Simulation summary

At the r²SCAN level, Zr₆FeIn₂ (#189) shows a net magnetic moment of 0.00 μB/atom.
At the r2SCAN+U+rVV10 level, CrVI₂Cl₂ (#15) shows a volume of 27.3 Å³/atom.
According to r²SCAN, TlMnTe₂ (#194) has a volume of 29.2 Å³/atom.
According to r²SCAN, K₂Cr₃Mo₃Se₆ (#174) has a formation energy of -0.73 eV/atom.
According to r²SCAN, KO₃ (#63) (remark: the magnetic order is undecided) has a net magnetic moment of 0.00 μB/atom.
At the r2SCAN+rVV10 level, NaMn₂CrO₆ (#8) shows a calculated least direct gap of 1.83 eV.
Experimentally, OsSbTe (arsenopyrite type, P21/c) has a density of 10.96 g/cm³ (298 K, X-ray density). At the GGA-PBE level, OsSbTe (#14) (no spin) shows a density of 10.58 g/cm³ and a cohesive energy of 4.57 eV/atom.
According to the Bethe-Salpeter equation (on r2SCAN's bands, from HSE06's gap), Sr₂As₂O₃Se₂ (#15) (gap: HSE06) has a photon energy of the first bright exciton (counted from HSE06's gap) of 2.77 eV.